[transition-state theory on optB88-vdW//r²SCAN+rVV10] amorphous SiO₂ with 4.1×10¹⁴ OH/cm², HfCl4 adsorbed on a full inhibitor layer of butyl(dimethylamino)dimethylsilane (bound by SiMe2(nBu)(NMe2) + H* → SiC6H15* + C2H7N; 2.1 per nm²), slab cell with a surface area of 1.45 nm² (remark: not checked against measurements; one patch of a glass that a learned potential made; the slab has a lower form; with estimated vibrations): k_B T² d ln k_des/dT for molecular desorption at 250 °C = 0.89 eV, common logarithm of k_des in s⁻¹ for the molecularly adsorbed species leaving intact at 150 °C = 6.7, common logarithm of k_des in s⁻¹ for the molecularly adsorbed species leaving intact at 250 °C = 8.7, common logarithm of k_des in s⁻¹ for the molecularly adsorbed species leaving intact at 350 °C = 10.1
[transition-state theory on r²SCAN+rVV10] clean (110) surface of tungsten, tetraisopropoxohafnium adsorbed on a full inhibitor layer of butanethiol (bound by BuSH → C4H9* + S* + ½ H2; 2.7 per nm²), less one molecule per cell,, slab cell with a surface area of 1.48 nm² (remark: not checked against measurements; with estimated vibrations): k_B T² d ln k_des/dT for molecular desorption at 250 °C = 2.19 eV, log₁₀ of the Arrhenius prefactor for desorption of the intact molecule, in s⁻¹, at 250 °C = 22.6, common logarithm of k_des in s⁻¹ for the molecularly adsorbed species leaving intact at 150 °C = -3.5, common logarithm of k_des in s⁻¹ for the molecularly adsorbed species leaving intact at 250 °C = 1.5, common logarithm of k_des in s⁻¹ for the molecularly adsorbed species leaving intact at 350 °C = 4.9
[transition-state theory on optB88-vdW//r²SCAN+rVV10] clean (0001) surface of ruthenium, tricarbonyl(2,3-dimethylbutadiene)ruthenium adsorbed on a full inhibitor layer of (dimethylamino)trimethylsilane (bound by SiMe3(NMe2) → SiC5H14N* + ½ H2; 1.9 per nm²), less one molecule per cell,, slab cell with a surface area of 1.57 nm² (remark: not checked against measurements; with estimated vibrations): k_B T² d ln k_des/dT for molecular desorption at 250 °C = 3.51 eV, common logarithm of k_des in s⁻¹ for the molecularly adsorbed species leaving intact at 150 °C = -22.0, common logarithm of k_des in s⁻¹ for the molecularly adsorbed species leaving intact at 250 °C = -14.0, common logarithm of k_des in s⁻¹ for the molecularly adsorbed species leaving intact at 350 °C = -8.6
[transition-state theory on r²SCAN+rVV10] amorphous Al2O3 with 7.2 OH per nm², MoCl5 adsorbed on a full inhibitor layer of methanethiol (bound by MeSH + OH* → CH3S* + H2O; 4.5 per nm²), less one molecule per cell,, 1.11 nm² cell (remark: not checked against measurements; one patch of a glass that a learned potential made; the slab has a lower form; with estimated vibrations): k_B T² d ln k_des/dT for molecular desorption at 400 °C = 1.59 eV, log₁₀ of the Arrhenius prefactor for desorption of the intact molecule, in s⁻¹, at 400 °C = 19.4, common logarithm of k_des in s⁻¹ for the molecularly adsorbed species leaving intact at 250 °C = 4.1, common logarithm of k_des in s⁻¹ for the molecularly adsorbed species leaving intact at 400 °C = 7.5, common logarithm of k_des in s⁻¹ for the molecularly adsorbed species leaving intact at 550 °C = 9.7
[transition-state theory on HSE06-D3(BJ)//r²SCAN+rVV10] amorphous Si3N4 with 4.3 NH2 and 4.3 NH per nm², MoCl5 adsorbed on a full inhibitor layer of 1,2,4-triazole (bound by triazole + NH2* → C2H2N3* + NH3; 3.4 per nm²), less one molecule per cell,, 1.16 nm² cell (remark: not checked against measurements; one patch of a glass that a learned potential made; the slab has a lower form; with estimated vibrations): k_B T² d ln k_des/dT for molecular desorption at 400 °C = 1.67 eV, common logarithm of k_des in s⁻¹ for the molecularly adsorbed species leaving intact at 250 °C = 2.1, common logarithm of k_des in s⁻¹ for the molecularly adsorbed species leaving intact at 400 °C = 5.7, common logarithm of k_des in s⁻¹ for the molecularly adsorbed species leaving intact at 550 °C = 7.9
[transition-state theory on optB88-vdW//r²SCAN+rVV10] bare Mo(110), bis(acetylacetonato)dioxomolybdenum adsorbed on a full inhibitor layer of aniline (bound by aniline → C6H6N* + ½ H2; 2.6 per nm²), 1.54 nm² cell (remark: not checked against measurements; with estimated vibrations): k_B T² d ln k_des/dT for molecular desorption at 250 °C = 1.23 eV, common logarithm of k_des in s⁻¹ for the molecularly adsorbed species leaving intact at 150 °C = 3.9, common logarithm of k_des in s⁻¹ for the molecularly adsorbed species leaving intact at 250 °C = 6.8, common logarithm of k_des in s⁻¹ for the molecularly adsorbed species leaving intact at 350 °C = 8.6